Calculated properties

[MS2] Y₂HfRh₂ (P4/mbm): density of states within about 0.4 eV of the Fermi level = 0.773 states/eV per atom
[HSE12s] Ti2PdIn (P4/mmm), neutral Pd vacancy, 32-atom cell: density of states within about 0.4 eV of the Fermi level = 0.885 states/eV per atom
[r²SCAN+rVV10] MnFe₄Co₂ (R3m), Zn at the Co position (ZnCo) (site 1 of 2), 25% Zn: density of states within about 0.4 eV of the Fermi level = 0.747 states/eV per atom, spin polarisation near the Fermi level = -59.01 %, net spin moment of the cell = 34.91 μB, largest spin moment on one atom = 3.502 μB
[WC] HfFe4Pt (F-43m): density of states within about 0.4 eV of the Fermi level = 0.928 states/eV per atom, spin polarisation near the Fermi level = -27.60 %, largest spin moment on one atom = 2.022 μB
[r²SCAN+SOC] Sn₃Ge₄Si₅ (Pm), P at the Ge position (PGe) (next to 2 Ge and 2 Si), 1 in 8: density of states within about 0.4 eV of the Fermi level = 0.128 states/eV per atom
[r²SCAN+SOC] ScZr₂Au₆ (C2/m): density of states within about 0.4 eV of the Fermi level = 0.401 states/eV per atom
[rVV10] Zr2Br5Cl (Amm2), Ti substituting for Zr, 1 in 8 (remark: doubtful: the moment doesn't fit the electron count, so bands are partly filled on this k-mesh): density of states within about 0.4 eV of the Fermi level = 0.536 states/eV per atom, spin polarisation near the Fermi level = 11.62 %, net spin moment of the cell = 0.825 μB, largest spin moment on one atom = 0.685 μB
[r²SCAN] CeNi₂ (Fd3̄m): density of states within about 0.4 eV of the Fermi level = 2.027 states/eV per atom
[GGA-PBEsol] LaCu2GeSi (I4mm), neutral Si vacancy, 25-atom cell: density of states within about 0.4 eV of the Fermi level = 0.353 states/eV per atom
[r²SCAN] Ti5In6 (Immm): density of states within about 0.4 eV of the Fermi level = 0.750 states/eV per atom
[DFT-LDA] Al₅N₄As (Cm), Sn at the Al position (SnAl) (next to 4 N), 1 in 15: density of states within about 0.4 eV of the Fermi level = 0.087 states/eV per atom
[r²SCAN] Ti₃Nb₂Ge₃ (P6₃/mcm), Hf at the Ti position (HfTi), 1 in 12: density of states within about 0.4 eV of the Fermi level = 0.653 states/eV per atom
[GGA-PBEsol] Ti₄SiC₂Sb (P6̄m2), neutral C vacancy defect (VC), 32-atom cell: density of states within about 0.4 eV of the Fermi level = 0.568 states/eV per atom
[HISS] CoCu₅Sn₆ (R3̄), Mn at the Cu position (MnCu) (site 1 of 3), 1 in 20: density of states within about 0.4 eV of the Fermi level = 0.281 states/eV per atom, largest spin moment on one atom = 4.095 μB
[GGA-PBEsol] PtAgCu6 (P4/mmm), neutral Cu vacancy (next to 4 Ag and 8 Cu), 32-atom cell: density of states within about 0.4 eV of the Fermi level = 0.305 states/eV per atom
[optB88-vdW] W2GeSi3 (P21/m), Sb substituting for Ge, 1 in 4: density of states within about 0.4 eV of the Fermi level = 0.185 states/eV per atom
[HISS] Sr₂Pt₆BSb (R3̄m): density of states within about 0.4 eV of the Fermi level = 0.243 states/eV per atom
[r²SCAN-L] TiCuAl₅ (R3m): density of states within about 0.4 eV of the Fermi level = 0.579 states/eV per atom
[r²SCAN] Ti₄MoAl₃ (Cm), Pb at the Al position (PbAl) (next to 4 Al, 2 Mo and 6 Ti), 1 in 15: density of states within about 0.4 eV of the Fermi level = 0.769 states/eV per atom
[HSE06+D3(BJ)] V2CS2 (R-3m), Bi substituting for S, 1 in 14: density of states within about 0.4 eV of the Fermi level = 0.274 states/eV per atom
[HSE] Hf₂TiPt₉ (P4/mmm), neutral Ti antisite on the Hf site (TiHf), 24-atom cell: density of states within about 0.4 eV of the Fermi level = 0.246 states/eV per atom
[r²SCAN] Ta₃W₄N₇ (P6̄m2), Sn at the W position (SnW) (site 1 of 2), 25% Sn: density of states within about 0.4 eV of the Fermi level = 0.285 states/eV per atom
[r²SCAN] Pd₆SnBi₂ (Cm), Al at the Sn position (AlSn), 1 in 4: density of states within about 0.4 eV of the Fermi level = 0.381 states/eV per atom
[HSE12s] SrMg₄La₅ (P4/mmm), Y at the La position (YLa) (8-fold site), 1 in 20: density of states within about 0.4 eV of the Fermi level = 0.990 states/eV per atom